DFT results

crystal, symmetry, method, volume [Å^3/atom]
MgGeBi2, I-42d, N12, 35